Computed values

crystal & space group & theory & remark & heat of formation [eV per atom] & experiment \\
\hline
Sc6Al2BO & Fm-3m, #225 & SCAN & - & -1.1 & - \\
BaCaNiSbO6 & F-43m, #216 & TM & - & -2.0 & - \\
BeZn4S4Se & R3m, #160 & PBEsol & - & -0.8 & - \\
AlScIn2N4 & P2/m, #10 & PBEsol & - & -0.7 & - \\
AgBiSTe & R3m & r2SCAN & - & -0.2 & - \\
PdNi2AgSn2 & Cmmm, #65 & r2SCAN & - & -0.1 & - \\
NaKTe & F-43m, #216 & PET-MAD-S 1.6 (machine-learned potential) & - & -1.2 & - \\
Mg6TeS5 & Cm, #8 & LDA & doubtful: it includes the strain energy of another functional's geometry & -1.3 & - \\
Sr2YScAg4Zn2 & C222, #21 & HSE06 & - & -0.2 & - \\
L12 AuCu3 & Pm-3m, #221 & RPA@PBEsol & doubtful: it includes the strain energy of another functional's geometry & -0.1 & formation enthalpy -26.8 kJ/mol (L12) \\
Au5Si & P-62m & PBEsol & - & 0.1 & - \\
Nb3VO10 & Pm, #6 & r2SCAN+D3(BJ) & - & -2.7 & - \\
GaTaO4 & C2/m & SevenNet-0+D3(BJ) (machine-learned potential) & - & -2.5 & - \\
In2GaBSbP3 & Pmm2, #25 & PBEsol & - & 0.0 & - \\
Mg3CdO4 & C2/m & r2SCAN & - & -2.5 & - \\
ScVO4 & C2/m, #12 & PBEsol & - & -2.9 & - \\
A15 Mo3Al & Pm-3n, #223 & LAK & - & -0.3 & - \\
Zn4STe3 & R3m, #160 & r2SCAN & - & -0.6 & - \\
In3Al2N4As & R3m, #160 & PBEsol & - & -0.3 & - \\
CoNiVSi3 & I2_12_12_1, #24 & PET-OMat-S (machine-learned potential) & - & -0.4 & - \\
MgCd7O8 & P3m1 & HSE06 & doubtful: it includes the strain energy of another functional's geometry & -1.2 & - \\
BaSrCu2 & P4/mmm & HSE06 & doubtful: it includes the strain energy of another functional's geometry & 0.1 & - \\
AgAuSn4 & P4/mmm & PBEsol & - & -0.1 & - \\
Ti2WPd3Ge3 & Amm2, #38 & PBEsol & - & -0.5 & - \\
CdMgSSe & P-4m2 & PET-OMAD-S (machine-learned potential) & - & -1.0 & - \\
TiPb2S3Se3 & P3m1, #156 & HSE06+D3(BJ) & doubtful: it includes the strain energy of another functional's geometry & -0.4 & - \\
TaW4Mo & P-3m1, #164 & BLYP & - & -0.1 & - \\
TaCuRhZn & I-4m2, #119 & LDA & doubtful: it relaxed to a cell whose proportions differ from the given one's by over 8% & -0.2 & - \\
Na2PbGeTe4 & I-42m, #121 & LDA & - & -0.5 & - \\
Zr3MnO & Pm-3m, #221 & PBEsol & - & -1.0 & - \\
NaCd2InSe4 & I-42m & HSE06 & - & -0.8 & - \\
Mg4PtAgGe2 & P-6m2, #187 & PBEsol & - & -0.3 & - \\